{"compound": "hexagonal CsSrCO₃F", "space_group": "P6̄m2, No. 187", "system": "+1.5% equibiaxial strain in (112̄0), other strain components zero", "method": "PBEsol", "min. optical phonon freq. at Γ (imag. as negative) [cm⁻¹]": 81.93, "mean high-frequency relative permittivity": 2.567, "direction-averaged n(0)": 1.602}
{"compound": "monoclinic LiCuGa₂Se₂S₂", "space_group": "C2, No. 5", "system": "under biaxial strain of +1.2% in the (010) plane", "method": "DD-RSH-CAM", "calculated direct band gap [eV]": 3.099}
{"compound": "tetragonal CdSb₂", "space_group": "I4₁22, No. 98", "system": "under biaxial strain of +1.5% in the (110) plane", "method": "LDA", "D(E) averaged from about 0.2 eV below to about 0.2 eV above E_F [states/eV per atom]": 0.139, "strain energy E_s [meV per atom]": 3.608, "half-trace of the in-plane stress tensor (compression negative) [GPa]": 1.182}
{"compound": "cubic Ta₃PtN", "space_group": "Pm3̄m, No. 221", "method": "PBEsol", "D(E) averaged from about 0.2 eV below to about 0.2 eV above E_F [states/eV per atom]": 0.716, "Hill shear modulus [GPa]": 103.3, "VRH-averaged elastic modulus E [GPa]": 276.0, "elastic stiffness constant C11 [GPa]": 437.1, "elastic stiffness constant C12 [GPa]": 201.5, "elastic stiffness constant C44 [GPa]": 94.61}